First-principles data

According to transition-state theory on rev-vdW-DF2//r2SCAN+rVV10, the etch step (*Si)GeHCl2 + HF(g) + H2O(g) → *SiH + GeHCl2F(g) + H2O(g) (HF breaking the last Ge-Si back bond, with H2O as the proton's relay) on Si(111), with one H on each top Si atom (1.15 nm² cell) (remark: r2SCAN+rVV10 missed its lab check on barriers) has a log10 of the rate constant of crossing the barrier in s⁻¹ (from the adsorbed state, 25 °C) of -22.2, a log10 of the rate constant of crossing the barrier in s⁻¹ (from the adsorbed state, 250 °C) of -8.0 and a log10 of the rate constant of crossing the barrier in s⁻¹ (from the adsorbed state, 600 °C) of -0.5.